Simulation summary

non-polar orthorhombic Hf0.5Zr0.5O2 (space group Pbcn) doped with 12.5 cat.% Bi and charge-balanced by oxygen vacancies on 3.12% of oxygen sites, zero pressure, one Hf14Zr14Bi4O62 SQS; r2SCAN+rVV10; mean Bader charge of Bi: 1.98 e; mean Bader charge of Hf: 2.73 e; mean Bader charge of Zr: 2.69 e; mean Bader charge of O: -1.35 e